First-principles data

- the reaction cyclo[CCCH2CH2CCHCH2CH]* → cyclo[CCCH2CH2CCCH2CH]* + H* on Ir(100): harmonic transition-state theory on r²SCAN+rVV10//rev-vdW-DF2 (remark: the same calculation in rev-vdW-DF2 missed its lab check on barriers) log10 k<sub>f</sub>(200 °C) in s⁻¹ 12.7, log10 k<sub>f</sub>(300 °C) in s⁻¹ 12.7, log10 k<sub>f</sub>(400 °C) in s⁻¹ 12.8, 300 °C reverse rate constant per site at unit coverages, log10(k/s⁻¹) 5.8
- reaction RuCl2(CO)3* → RuCl2(CO)2* + CO* on Ru/Si-terminated CsCl-type RuSi(110) precovered with 4.1 I per nm², supercell area of 0.97 nm²: harmonic transition-state theory on rev-vdW-DF2 (remark: this method missed its lab check on clean surfaces' barriers; may be too fast, as any rise to the separated fragments isn't counted) log10 k<sub>f</sub>(200 °C) in s⁻¹ -4.9, log10 k<sub>f</sub>(300 °C) in s⁻¹ -2.2, log10 k<sub>f</sub>(400 °C) in s⁻¹ -0.3, log10 of the reactive sticking probability at 300 °C, assuming no blocking by the layer -5.3
- reaction SiN(C(CH3)(NCH(CH3)2))(CH(CH3)2)* → iPr-amd* + Si* on Ni/Si-terminated NiSi(010) (axes b < a < c), iPr-amd: N,N'-diisopropylacetamidinate: harmonic transition-state theory on RPBE//rev-vdW-DF2 (remark: the surface itself rearranges; may include a sideways shift of the top layer, which this method favours) log10 k<sub>f</sub>(200 °C) in s⁻¹ 5.3, log10 k<sub>f</sub>(300 °C) in s⁻¹ 6.5, log10 k<sub>f</sub>(400 °C) in s⁻¹ 7.3
- reaction Rh(hfac)(CO)2* → Rh(CO)2* + hfac* on Rh(211) precovered with 10.1 H per nm², 1.78 nm² cell, hfac: hexafluoroacetylacetonate: harmonic transition-state theory on optB88-vdW//rev-vdW-DF2 (remark: the same calculation in rev-vdW-DF2 missed its lab check on clean surfaces' barriers; the barrier may be far too high, as the path may not begin at the reactant's lowest pose; DFT didn't follow the whole path; may be too fast, as any rise to the separated fragments isn't counted) log10 k<sub>f</sub>(200 °C) in s⁻¹ 2.7, log10 k<sub>f</sub>(300 °C) in s⁻¹ 4.7, log10 k<sub>f</sub>(400 °C) in s⁻¹ 6.0, log10 of the reactive sticking probability at 300 °C, assuming no blocking by the layer 0.0